{"compound": "cubic ordered Sc₀.₇₅In₀.₂₅N", "space_group": "Pm3̄m", "system": "neutral In_Sc, 32 atoms per supercell", "method": "DFT-LDA", "calculated largest E_g near the Fermi energy [eV]": 0.365, "calculated energy of the lowest unoccupied state relative to the highest occupied state [eV]": 0.365}